Relaxed structures from a DFT study of a Ge dangling bond (backed by two Si and one Ge) near the interface of SiO2 on relaxed Si0.5Ge0.5(001)

They can include metastable forms and reference structures, such as a clean host or a free molecule. Learned potentials proposed many of the starting structures, and made any amorphous part.

A reaction's end (Ge47H6O73Si89), relaxed in r2SCAN:
215
Lattice="11.1006 0 0 0 11.1006 0 0.0499 0.6202 30.3851" pbc="T T T"
O 10.465 5.523 0.122
O 10.961 0.368 0.325
O 5.375 9.189 0.413
O 3.538 10.967 0.445
Ge 6.65 1.161 0.527
Ge 1.695 7.326 0.483
Si 4.705 4.784 0.706
Si 6.624 6.303 0.739
Si 0.968 1.479 0.802
Si 9.935 10.281 0.811
Si 9.533 4.446 0.903
Si 5.86 8.305 1.712
Si 2.717 0.329 1.824
Ge 5.638 2.933 1.919
Si 2.861 5.742 1.88
Ge 0.115 8.571 1.925
Si 8.241 0.165 2.052
Ge 10.981 3.037 2.113
Si 8.207 5.652 2.319
Ge 4.244 7.184 3.23
Ge 4.137 1.591 3.291
Si 1.466 4.384 3.307
Ge 9.743 7.178 3.349
Si 6.989 9.742 3.302
Si 1.543 9.899 3.299
Ge 9.606 1.571 3.463
Si 6.949 4.17 3.548
Ge 5.543 11.181 4.644
Ge 0.049 0.124 4.697
Si 2.799 2.995 4.707
Ge 0.046 5.719 4.718
Ge 5.523 5.679 4.736
Si 2.869 8.534 4.697
Si 8.382 8.525 4.765
Si 8.336 2.921 4.926
Ge 1.445 1.565 6.091
Si 4.127 4.335 6.141
Ge 1.475 7.127 6.093
Ge 7.006 7.078 6.105
Si 4.173 9.88 6.116
Si 9.741 9.884 6.133
Ge 6.943 1.458 6.155
Si 9.748 4.348 6.155
Ge 0.054 2.969 7.514
Ge 5.56 2.951 7.506
Si 2.78 5.695 7.514
Si 8.36 5.687 7.516
Ge 0.053 8.522 7.512
Ge 5.597 8.522 7.489
Si 2.803 11.242 7.488
Si 8.361 11.208 7.526
Ge 4.146 1.546 8.903
Ge 9.727 1.542 8.889
Si 1.441 4.33 8.909
Si 7.003 4.309 8.89
Ge 4.169 7.104 8.875
Ge 9.714 7.101 8.899
Si 1.461 9.887 8.903
Si 6.999 9.866 8.904
Si 2.806 2.976 10.284
Si 8.379 2.956 10.272
Ge 5.579 5.681 10.262
Ge 11.112 5.664 10.289
Si 2.82 8.51 10.278
Si 8.338 8.508 10.278
Ge 0.046 11.241 10.3
Ge 5.593 11.245 10.284
Si 9.7 9.863 11.64
Ge 1.463 1.584 11.697
Ge 7.02 1.577 11.678
Si 4.167 4.334 11.659
Si 9.712 4.298 11.693
Ge 1.449 7.072 11.653
Ge 6.98 7.095 11.675
Si 4.189 9.871 11.658
Ge 5.62 3.045 13.05
Si 8.332 5.663 13.043
Ge 11.083 8.465 12.993
Si 8.373 11.229 13.042
Si 2.86 11.252 13.027
Ge 0.051 2.995 13.12
Si 2.794 5.652 13.063
Ge 5.557 8.499 13.082
Si 1.412 9.861 14.264
Ge 4.292 1.563 14.407
Ge 9.729 6.986 14.435
Si 7.047 9.832 14.413
Ge 9.706 1.541 14.467
Si 6.946 4.444 14.52
Ge 4.09 7.084 14.464
Si 1.502 4.331 14.561
Si 2.639 8.507 15.729
H 0.094 2.959 15.793
Si 8.307 3.011 15.811
Si 8.405 8.462 15.779
Ge 0.103 11.18 15.767
Ge 5.719 11.22 15.8
Si 2.89 2.858 15.878
Ge 0.071 5.724 16.006
Ge 5.526 5.851 15.972
H 0.251 2.681 16.47
Ge 3.76 10.243 16.862
Si 2.039 0.841 16.974
Si 10.207 9.4 16.975
Si 0.851 7.751 17.102
Si 7.111 1.54 17.151
Si 4.239 4.267 17.253
Si 6.931 7.373 17.281
Ge 9.695 4.214 17.416
O 8.321 0.868 18.055
O 10.598 2.868 18.223
O 7.572 6.297 18.314
O 6.351 8.541 18.298
H 3.956 9.872 18.323
Si 5.522 2.663 18.425
O 3.246 5.049 18.362
O 9.803 9.838 18.517
O 1.87 0.739 18.639
O 1.089 7.654 18.754
O 4.343 1.624 18.901
H 10.982 3.142 19.061
Si 8.745 5.572 19.142
Si 8.905 10.999 19.203
O 0.833 5.192 19.531
Si 2.884 1.568 19.589
Si 2.327 4.587 19.614
O 9.83 6.689 19.626
O 2.166 3.005 19.666
O 6.291 3.158 19.768
Si 0.333 6.713 19.831
Si 6.528 9.124 19.804
O 7.595 10.327 19.892
O 9.833 0.672 20.304
O 5.085 9.651 20.354
O 8.101 4.895 20.474
Si 6.672 4.245 20.885
O 5.502 5.358 20.909
O 7.018 7.968 20.854
O 2.922 5.029 21.039
O 3.135 1.039 21.079
O 3.87 7.433 21.086
O 0.694 7.137 21.341
Si 4.146 5.915 21.568
Si 4.288 8.918 21.571
Si 10.381 11.389 21.784
O 2.984 9.731 22.038
O 9.913 9.861 21.992
O 0.88 11.423 22.061
O 6.796 3.471 22.285
Si 2.478 11.261 22.252
Si 6.803 7.958 22.465
O 5.385 8.711 22.771
O 9.684 1.245 22.873
Si 0.517 6.881 22.923
O 6.812 6.447 23.023
O 4.155 5.803 23.18
O 11 5.428 23.262
O 7.972 8.699 23.251
Si 9.515 9.09 23.342
O 10.558 7.904 23.552
O 3.024 0.635 23.698
O 1.924 7.066 23.68
Si 6.474 3.057 23.809
O 5.07 2.28 23.925
Si 9.19 1.957 24.231
O 9.716 3.457 24.184
O 7.581 1.993 24.303
Si 3.181 6.33 24.366
Si 10.067 4.973 24.505
Si 7.124 5.921 24.53
O 9.59 10.009 24.631
Si 3.981 1.416 24.747
O 6.502 4.429 24.689
O 8.726 5.857 24.674
O 2.735 5.058 25.24
O 3.933 7.4 25.304
O 3.059 2.471 25.541
O 9.741 1.256 25.583
O 6.513 6.985 25.596
O 4.679 11.533 25.844
O 10.873 5.08 25.894
Si 10.128 10.818 25.878
O 0.635 10.664 26.019
Si 3.14 3.897 26.275
Si 5.176 7.576 26.326
O 5.241 9.133 26.77
O 4.589 4.165 26.935
Si 4.486 10.532 27.118
O 9.451 10.216 27.221
O 2.893 10.301 27.308
Si 1.42 10.918 27.418
O 2.132 3.879 27.511
Si 10.605 5.042 27.479
O 1.352 1.392 27.712
O 4.956 6.681 27.657
O 9.101 5.555 27.812
O 10.792 3.528 28.069
Si 5.15 5.131 28.1
O 0.568 6.061 28.167
Si 1.166 2.873 28.298
O 6.699 4.699 28.252
O 5.01 11.145 28.541
Si 10.14 9.688 28.587
O 0.603 10.155 28.59
O 10.188 8.094 28.77
Si 7.971 5.39 28.955
Si 0.17 7.043 29.397
O 4.405 4.962 29.529
O 7.442 6.789 29.631
H 7.423 2.294 29.675
O 9.316 10.33 29.814
O 1.578 2.855 29.852
O 8.584 4.436 30.133
Si 5.054 11.265 30.182
H 2.775 8.947 30.35

A reaction's end (Ge47H6O73Si89), relaxed in r2SCAN:
215
Lattice="11.1006 0 0 0 11.1006 0 0.0499 0.6202 30.3851" pbc="T T T"
O 10.523 5.473 0.136
O 10.974 0.385 0.318
O 5.375 9.198 0.421
O 3.545 10.983 0.436
Ge 6.66 1.169 0.531
Ge 1.716 7.329 0.498
Si 4.714 4.79 0.708
Si 6.629 6.312 0.74
Si 0.972 1.499 0.812
Si 9.944 10.297 0.794
Si 9.54 4.437 0.908
Si 5.862 8.311 1.716
Si 2.725 0.34 1.818
Ge 5.646 2.94 1.922
Si 2.871 5.741 1.889
Ge 0.12 8.581 1.917
Si 8.25 0.167 2.051
Ge 10.974 3.032 2.138
Si 8.217 5.66 2.314
Ge 4.25 7.186 3.237
Ge 4.142 1.598 3.292
Si 1.467 4.386 3.313
Ge 9.75 7.187 3.346
Si 6.995 9.746 3.303
Si 1.547 9.908 3.294
Ge 9.604 1.564 3.48
Si 6.958 4.178 3.547
Ge 5.547 11.186 4.644
Ge 0.054 0.123 4.704
Si 2.801 2.996 4.711
Ge 0.048 5.726 4.719
Ge 5.53 5.682 4.74
Si 2.87 8.54 4.695
Si 8.386 8.528 4.766
Si 8.335 2.925 4.932
Ge 1.447 1.567 6.097
Si 4.13 4.338 6.142
Ge 1.476 7.134 6.094
Ge 7.01 7.082 6.108
Si 4.174 9.884 6.116
Si 9.743 9.885 6.136
Ge 6.941 1.463 6.159
Si 9.749 4.354 6.157
Ge 0.054 2.974 7.516
Ge 5.556 2.953 7.511
Si 2.78 5.699 7.512
Si 8.36 5.689 7.521
Ge 0.053 8.524 7.517
Ge 5.596 8.525 7.49
Si 2.804 11.243 7.493
Si 8.361 11.211 7.527
Ge 4.146 1.547 8.91
Ge 9.723 1.547 8.89
Si 1.443 4.335 8.909
Si 6.999 4.312 8.894
Ge 4.167 7.108 8.875
Ge 9.714 7.104 8.903
Si 1.459 9.888 8.908
Si 6.997 9.869 8.904
Si 2.804 2.978 10.286
Si 8.371 2.956 10.274
Ge 5.571 5.684 10.265
Ge 11.114 5.667 10.29
Si 2.817 8.509 10.284
Si 8.336 8.514 10.278
Ge 0.043 11.245 10.301
Ge 5.594 11.244 10.292
Si 9.695 9.87 11.642
Ge 1.46 1.588 11.7
Ge 7.018 1.574 11.69
Si 4.161 4.333 11.665
Si 9.711 4.3 11.683
Ge 1.449 7.069 11.665
Ge 6.973 7.102 11.67
Si 4.185 9.871 11.664
Si 8.329 5.666 13.023
Ge 11.081 8.475 12.99
Si 2.856 11.256 13.031
Ge 0.039 2.995 13.118
Ge 5.611 3.039 13.056
Si 2.783 5.637 13.081
Ge 5.551 8.499 13.087
Si 8.378 11.233 13.059
Si 1.4 9.876 14.269
Ge 4.266 1.575 14.424
Ge 9.714 6.999 14.412
Si 7.034 9.842 14.42
Ge 9.713 1.566 14.477
Si 6.956 4.442 14.497
Ge 4.087 7.074 14.47
Si 1.462 4.311 14.569
Si 2.633 8.509 15.722
Si 8.321 3.025 15.798
Si 8.392 8.458 15.774
Ge 0.087 11.205 15.776
Ge 5.717 11.238 15.818
Si 2.833 2.856 15.898
Ge 0.06 5.737 15.964
Ge 5.54 5.821 15.953
Ge 3.752 10.242 16.863
Si 2.014 0.835 16.977
Si 10.194 9.401 16.964
Si 0.843 7.752 17.088
Si 7.138 1.56 17.162
Si 4.243 4.248 17.235
Ge 9.81 4.157 17.319
Si 6.953 7.318 17.271
H 10.795 3.083 17.809
O 8.388 0.917 18.046
O 7.638 6.216 18.247
O 3.319 5.143 18.315
O 6.359 8.458 18.307
H 3.933 9.85 18.32
Si 5.49 2.607 18.437
O 9.793 9.828 18.509
O 1.833 0.728 18.64
O 1.07 7.643 18.738
O 4.367 1.481 18.862
Si 8.797 5.455 19.067
Si 8.906 10.999 19.194
O 2.324 3.024 19.471
Si 2.407 4.601 19.544
O 0.895 5.155 19.46
Si 2.902 1.537 19.555
O 9.853 6.574 19.611
O 6.136 3.128 19.833
Si 0.355 6.651 19.796
Si 6.526 9.113 19.784
O 7.558 10.348 19.819
O 9.819 0.684 20.288
O 5.08 9.643 20.32
O 8.107 4.763 20.371
H 11.024 3.202 20.546
Si 6.66 4.226 20.877
O 5.561 5.411 20.938
O 7.045 8.007 20.868
O 2.985 4.999 20.988
O 3.068 1.075 21.076
O 3.858 7.44 21.054
O 0.737 7.029 21.312
O 0.08 2.836 21.421
Si 4.163 5.931 21.546
Si 4.274 8.927 21.54
Si 10.367 11.444 21.789
O 9.918 9.88 21.934
H 10.99 3.549 22.042
O 2.974 9.749 21.997
O 0.849 11.378 22.152
O 6.822 3.492 22.298
Si 2.449 11.27 22.256
Si 6.804 8.024 22.476
O 5.359 8.73 22.751
O 9.537 1.137 22.924
Si 0.481 6.812 22.887
O 6.856 6.515 23.037
O 10.989 5.34 23.246
O 4.123 5.843 23.157
O 7.933 8.835 23.258
Si 9.515 9.094 23.269
O 10.415 7.779 23.385
O 3.034 0.623 23.695
O 1.848 7.044 23.711
Si 6.438 3.097 23.815
O 5.055 2.283 23.904
O 9.823 3.36 24.226
Si 9.149 1.911 24.273
O 7.555 2.09 24.388
Si 3.154 6.342 24.358
Si 10.07 4.906 24.52
Si 7.106 5.935 24.53
O 9.773 9.898 24.609
Si 3.977 1.415 24.742
O 6.39 4.485 24.664
O 8.698 5.737 24.681
O 2.753 5.059 25.238
O 3.922 7.415 25.286
O 3.056 2.469 25.541
O 9.652 1.16 25.612
O 6.518 7.008 25.6
O 4.68 11.541 25.845
O 10.881 5.098 25.895
Si 10.158 10.754 25.875
O 0.666 10.717 26.051
Si 3.146 3.895 26.275
Si 5.164 7.584 26.314
O 5.233 9.138 26.769
O 4.593 4.147 26.947
Si 4.495 10.544 27.124
O 9.478 10.109 27.198
O 2.906 10.319 27.345
O 2.135 3.889 27.509
Si 10.616 5.061 27.483
Si 1.434 10.936 27.458
O 4.936 6.677 27.636
O 1.372 1.403 27.786
O 9.113 5.576 27.816
O 10.799 3.546 28.072
Si 5.152 5.134 28.095
O 6.708 4.72 28.239
O 0.583 6.082 28.162
Si 1.174 2.9 28.321
O 5.039 11.154 28.543
Si 10.15 9.664 28.596
O 0.61 10.14 28.603
O 10.189 8.08 28.849
Si 7.977 5.407 28.952
Si 0.197 7.03 29.423
O 4.418 4.971 29.53
O 7.445 6.802 29.632
H 7.432 2.304 29.68
O 9.321 10.359 29.793
O 1.572 2.917 29.88
O 8.586 4.449 30.13
Si 5.065 11.274 30.182
H 2.794 8.948 30.359

A reaction's end (Ge47H6O73Si89), relaxed in r2SCAN:
215
Lattice="11.1006 0 0 0 11.1006 0 0.0499 0.6202 30.3851" pbc="T T T"
O 10.453 5.533 0.12
O 10.959 0.365 0.326
O 5.374 9.188 0.412
O 3.536 10.965 0.447
Ge 6.648 1.161 0.526
Ge 1.691 7.325 0.482
Si 4.704 4.784 0.705
Si 6.623 6.303 0.738
Si 0.967 1.476 0.8
Si 9.934 10.279 0.813
Si 9.53 4.448 0.903
Si 5.859 8.304 1.711
Si 2.716 0.328 1.825
Ge 5.636 2.933 1.919
Si 2.859 5.743 1.878
Ge 0.114 8.569 1.927
Si 8.239 0.165 2.051
Ge 10.981 3.038 2.108
Si 8.204 5.651 2.32
Ge 4.242 7.184 3.229
Ge 4.135 1.591 3.291
Si 1.466 4.383 3.306
Ge 9.741 7.176 3.35
Si 6.987 9.741 3.301
Si 1.541 9.899 3.3
Ge 9.606 1.572 3.46
Si 6.946 4.168 3.548
Ge 5.541 11.18 4.643
Ge 0.047 0.125 4.696
Si 2.797 2.994 4.707
Ge 0.045 5.718 4.717
Ge 5.52 5.679 4.736
Si 2.868 8.534 4.697
Si 8.38 8.524 4.765
Si 8.335 2.92 4.925
Ge 1.443 1.564 6.09
Si 4.126 4.334 6.141
Ge 1.474 7.126 6.093
Ge 7.004 7.077 6.104
Si 4.172 9.88 6.116
Si 9.739 9.884 6.132
Ge 6.942 1.457 6.154
Si 9.747 4.347 6.154
Ge 5.559 2.95 7.505
Ge 0.053 2.968 7.514
Si 2.778 5.694 7.514
Si 8.358 5.686 7.515
Ge 0.052 8.521 7.511
Ge 5.596 8.521 7.489
Si 2.801 11.241 7.487
Si 8.36 11.207 7.526
Ge 4.145 1.546 8.902
Ge 9.726 1.541 8.889
Si 1.44 4.329 8.909
Si 7.003 4.308 8.889
Ge 4.168 7.103 8.875
Ge 9.713 7.1 8.898
Si 1.459 9.886 8.902
Si 6.998 9.865 8.904
Si 2.806 2.975 10.283
Si 8.378 2.955 10.271
Ge 5.578 5.68 10.261
Ge 11.11 5.663 10.289
Si 2.819 8.51 10.277
Si 8.338 8.507 10.278
Ge 0.045 11.24 10.299
Ge 5.592 11.244 10.284
Si 9.7 9.862 11.639
Ge 1.462 1.584 11.697
Ge 7.018 1.576 11.678
Si 4.166 4.334 11.658
Si 9.711 4.298 11.692
Ge 1.448 7.072 11.652
Ge 6.98 7.094 11.674
Si 4.188 9.87 11.658
Ge 5.619 3.044 13.05
Si 8.331 5.662 13.043
Ge 11.083 8.464 12.993
Si 8.371 11.227 13.041
Si 2.86 11.252 13.027
Ge 0.051 2.994 13.119
Si 2.793 5.652 13.062
Ge 5.556 8.499 13.081
Si 1.412 9.861 14.265
Ge 4.292 1.563 14.408
Ge 9.729 6.986 14.434
Si 7.047 9.83 14.413
Ge 9.705 1.54 14.465
Si 6.945 4.443 14.521
Ge 4.089 7.085 14.464
Si 1.502 4.331 14.56
Si 2.639 8.508 15.729
H 0.078 2.967 15.788
Si 8.308 3.011 15.811
Si 8.406 8.46 15.78
Ge 0.103 11.181 15.766
Ge 5.719 11.219 15.801
Si 2.89 2.859 15.879
Ge 0.071 5.724 16.004
Ge 5.524 5.851 15.973
H 0.263 2.678 16.452
Ge 3.759 10.245 16.863
Si 2.037 0.843 16.976
Si 10.208 9.399 16.974
Si 0.852 7.751 17.101
Si 7.112 1.539 17.151
Si 4.237 4.268 17.257
Si 6.932 7.37 17.28
Ge 9.7 4.212 17.415
O 8.322 0.871 18.058
O 10.615 2.872 18.217
O 7.571 6.287 18.31
O 6.355 8.537 18.3
H 3.957 9.873 18.325
Si 5.523 2.663 18.424
O 3.243 5.045 18.368
O 9.806 9.84 18.516
O 1.869 0.743 18.64
O 1.089 7.653 18.754
O 4.341 1.627 18.899
H 10.96 3.133 19.077
Si 8.747 5.568 19.14
Si 8.908 10.999 19.204
O 0.832 5.195 19.542
Si 2.885 1.568 19.591
Si 2.325 4.586 19.622
O 9.827 6.69 19.62
O 2.167 3.004 19.682
O 6.297 3.152 19.767
Si 0.33 6.716 19.832
Si 6.534 9.121 19.805
O 7.6 10.325 19.893
O 9.837 0.674 20.303
O 5.091 9.648 20.357
O 8.103 4.893 20.473
Si 6.675 4.24 20.884
O 5.502 5.35 20.907
O 7.025 7.963 20.854
O 2.92 5.033 21.046
O 3.143 1.029 21.077
O 3.879 7.43 21.093
O 0.68 7.153 21.341
Si 4.15 5.911 21.573
Si 4.298 8.914 21.576
Si 10.387 11.393 21.784
O 2.994 9.726 22.047
O 9.903 9.871 21.999
O 0.887 11.411 22.055
O 6.799 3.467 22.285
Si 2.484 11.255 22.252
Si 6.811 7.947 22.465
O 5.398 8.709 22.774
O 9.709 1.263 22.872
Si 0.52 6.897 22.925
O 6.811 6.435 23.021
O 4.165 5.796 23.185
O 10.991 5.449 23.264
O 7.986 8.671 23.255
Si 9.518 9.098 23.352
O 10.588 7.937 23.574
O 3.026 0.638 23.697
O 1.937 7.064 23.667
Si 6.482 3.052 23.809
O 5.077 2.279 23.927
Si 9.199 1.966 24.228
O 9.7 3.474 24.179
O 7.588 1.982 24.294
Si 3.184 6.326 24.364
Si 10.063 4.986 24.507
Si 7.125 5.919 24.531
O 9.562 10.029 24.635
Si 3.984 1.417 24.747
O 6.519 4.421 24.693
O 8.728 5.876 24.682
O 2.729 5.058 25.237
O 3.929 7.397 25.308
O 3.062 2.473 25.539
O 9.757 1.274 25.582
O 6.506 6.981 25.594
O 4.679 11.533 25.844
O 10.873 5.08 25.895
Si 10.123 10.83 25.878
O 0.629 10.655 26.014
Si 3.138 3.899 26.273
Si 5.174 7.575 26.327
O 5.24 9.134 26.768
O 4.587 4.172 26.932
Si 4.484 10.531 27.116
O 9.447 10.234 27.225
O 2.89 10.298 27.301
Si 1.418 10.915 27.41
O 2.131 3.877 27.51
Si 10.604 5.039 27.48
O 1.35 1.391 27.698
O 4.956 6.685 27.661
O 9.1 5.552 27.812
O 10.791 3.524 28.068
Si 5.148 5.133 28.101
O 0.566 6.057 28.171
Si 1.165 2.869 28.293
O 6.697 4.699 28.252
O 5.004 11.143 28.541
Si 10.139 9.693 28.584
O 0.603 10.159 28.588
O 10.19 8.097 28.756
Si 7.97 5.389 28.955
Si 0.165 7.045 29.394
O 4.403 4.962 29.529
O 7.442 6.788 29.631
H 7.419 2.294 29.673
O 1.579 2.845 29.846
O 9.316 10.324 29.817
O 8.582 4.435 30.133
Si 5.051 11.264 30.181
H 2.771 8.947 30.35

A reaction's end (Ge47H6O73Si89), relaxed in r2SCAN:
215
Lattice="11.1006 0 0 0 11.1006 0 0.0499 0.6202 30.3851" pbc="T T T"
O 10.582 5.463 0.18
O 10.97 0.375 0.336
O 5.392 9.203 0.413
O 3.561 10.988 0.436
Ge 6.677 1.169 0.52
Ge 1.75 7.349 0.52
Si 4.739 4.797 0.709
Si 6.648 6.325 0.742
Si 0.977 1.494 0.788
Si 9.562 4.44 0.917
Si 9.957 10.291 0.854
Si 5.88 8.323 1.714
Si 2.737 0.356 1.809
Ge 5.67 2.946 1.917
Si 2.899 5.751 1.896
Ge 0.152 8.587 1.949
Si 8.257 0.184 2.07
Ge 10.997 3.03 2.131
Si 8.237 5.671 2.312
Ge 4.273 7.201 3.24
Ge 4.156 1.612 3.284
Si 1.484 4.396 3.307
Si 7.002 9.759 3.308
Si 1.574 9.928 3.305
Ge 9.766 7.195 3.353
Ge 9.625 1.58 3.484
Si 6.978 4.19 3.544
Ge 5.556 0.102 4.641
Ge 0.073 0.137 4.706
Si 2.819 3.012 4.705
Ge 0.066 5.736 4.717
Ge 5.552 5.697 4.737
Si 2.895 8.556 4.699
Si 8.402 8.543 4.765
Si 8.357 2.944 4.932
Ge 1.466 1.585 6.092
Si 4.146 4.356 6.135
Ge 1.493 7.149 6.088
Ge 7.028 7.098 6.106
Si 4.194 9.903 6.117
Si 9.759 9.901 6.133
Ge 6.956 1.481 6.151
Si 9.768 4.373 6.156
Si 2.823 0.163 7.489
Ge 0.074 2.993 7.508
Ge 5.575 2.974 7.502
Si 2.797 5.718 7.505
Si 8.379 5.71 7.518
Ge 0.07 8.541 7.51
Ge 5.619 8.546 7.484
Si 8.377 11.23 7.518
Ge 4.166 1.571 8.902
Ge 9.736 1.574 8.874
Si 7.013 4.335 8.885
Si 1.46 4.353 8.901
Ge 4.184 7.131 8.861
Ge 9.731 7.126 8.899
Si 1.475 9.911 8.896
Si 7.018 9.889 8.898
Si 2.824 3.002 10.278
Si 8.387 2.981 10.263
Ge 0.026 5.683 10.278
Ge 5.587 5.712 10.251
Si 2.836 8.532 10.267
Si 8.354 8.536 10.276
Ge 0.057 11.277 10.276
Ge 5.618 11.27 10.28
Ge 1.466 7.088 11.637
Si 4.205 9.898 11.641
Si 9.716 9.909 11.62
Ge 1.468 1.613 11.681
Ge 7.041 1.601 11.682
Si 9.718 4.326 11.678
Si 4.179 4.365 11.652
Ge 6.986 7.122 11.665
Ge 11.104 8.506 12.944
Ge 5.634 3.076 13.04
Si 8.334 5.687 13.029
Si 2.865 11.275 12.999
Ge 0.051 3.021 13.104
Si 2.798 5.669 13.064
Ge 5.568 8.533 13.071
Si 8.41 11.268 13.051
Si 1.429 9.879 14.235
Ge 4.266 1.608 14.373
Ge 4.097 7.113 14.447
Ge 9.726 7.067 14.366
Si 7.06 9.874 14.398
Ge 9.754 1.586 14.483
Si 1.466 4.349 14.548
Si 6.966 4.454 14.519
Si 2.651 8.536 15.722
Ge 0.141 11.202 15.744
Ge 5.722 11.285 15.749
Si 8.356 3.033 15.817
Si 8.413 8.496 15.762
Si 2.852 2.897 15.864
Ge 0.083 5.841 15.904
Ge 5.528 5.872 15.947
Ge 3.813 10.261 16.834
Si 2.094 0.847 16.909
Si 10.204 9.439 16.974
Si 7.053 1.61 17.136
Si 0.857 7.803 17.113
Si 4.184 4.336 17.23
Ge 9.788 4.345 17.26
Si 6.949 7.371 17.251
H 10.931 3.436 17.739
O 8.018 0.884 18.227
O 10.422 1.171 18.295
O 3.164 5.116 18.308
O 7.574 6.252 18.251
O 6.384 8.533 18.27
H 4.003 9.912 18.301
H 10.269 2.12 18.411
Si 5.461 2.736 18.377
O 9.773 9.856 18.506
O 1.883 0.73 18.603
H 0.212 1.006 18.67
O 4.323 1.632 18.815
O 1.064 7.67 18.765
Si 8.77 5.549 19.068
Si 8.938 11.076 19.219
O 0.804 5.21 19.549
Si 2.897 1.593 19.554
O 2.145 3.012 19.569
Si 2.291 4.601 19.577
O 9.802 6.693 19.595
O 6.204 3.16 19.756
Si 0.3 6.724 19.839
Si 6.584 9.105 19.784
O 7.695 10.237 19.933
O 5.125 9.64 20.309
O 8.114 4.82 20.368
O 9.68 0.638 20.536
Si 6.67 4.243 20.843
O 6.995 7.897 20.814
O 5.529 5.387 20.887
O 3.162 1.082 21.045
O 2.951 4.995 20.986
O 3.845 7.433 21.025
O 0.623 7.128 21.365
Si 4.148 5.922 21.517
Si 4.301 8.912 21.508
Si 10.398 11.356 21.92
O 3.004 9.753 21.959
O 0.915 11.483 22.01
O 10.092 9.796 22.146
Si 2.504 11.279 22.209
O 6.818 3.486 22.253
Si 6.801 7.933 22.422
O 5.376 8.678 22.724
Si 0.465 6.807 22.939
O 6.838 6.435 23.01
O 9.771 1.164 23.084
O 4.146 5.821 23.129
O 10.965 5.332 23.241
O 7.965 8.716 23.17
Si 9.512 9.012 23.413
O 10.481 7.764 23.636
O 3.043 0.615 23.669
O 1.881 6.998 23.679
Si 6.468 3.063 23.771
O 5.096 2.228 23.867
O 7.604 2.062 24.31
Si 3.18 6.309 24.335
Si 9.203 1.918 24.381
O 9.864 3.364 24.433
Si 10.087 4.934 24.548
Si 7.097 5.892 24.516
Si 4.009 1.387 24.717
O 6.402 4.431 24.653
O 8.687 5.725 24.681
O 9.504 9.868 24.746
O 2.801 5.025 25.22
O 3.922 7.397 25.265
O 3.104 2.446 25.524
O 6.504 6.977 25.574
O 9.581 1.138 25.744
O 4.696 11.502 25.818
O 10.916 5.239 25.896
Si 10.041 10.712 25.967
O 0.56 10.617 26.056
Si 3.183 3.867 26.266
Si 5.158 7.562 26.299
O 5.208 9.113 26.767
O 4.619 4.117 26.962
Si 4.47 10.523 27.104
O 9.406 10.088 27.313
O 2.869 10.328 27.288
Si 1.383 10.91 27.424
O 2.149 3.856 27.48
Si 10.644 5.113 27.476
O 4.935 6.657 27.622
O 1.296 1.39 27.694
O 9.142 5.624 27.823
O 10.798 3.575 28.011
Si 5.175 5.122 28.094
O 6.739 4.734 28.234
O 0.629 6.083 28.201
Si 1.15 2.882 28.263
O 5.004 11.134 28.528
O 0.599 10.147 28.623
Si 10.146 9.644 28.672
Si 8.002 5.431 28.949
O 10.215 8.061 28.904
O 4.447 4.966 29.534
Si 0.24 7.025 29.462
O 7.459 6.821 29.632
H 7.462 2.311 29.679
O 1.549 2.87 29.823
O 9.32 10.315 29.881
O 8.615 4.472 30.123
Si 5.071 11.273 30.165
H 2.821 8.973 30.377
